With r²SCAN on r²SCAN+rVV10 geometries, we obtain for an isolated slab with 6 metal-atom layers built from bulk P42/nmc ZrO$_2$ in the (001) orientation (indexed in a 3.6 × 3.6 × 5.2 Å basis, double-sided H$_2$O adsorption, 1 per side per 26 Å² cell) (remark: not checked against measurements; the film left that phase as it relaxed, and what it became depends on the search; sensitive to the arrangement of H) a magnitude of the difference between its faces' vacuum levels of 0.00 eV.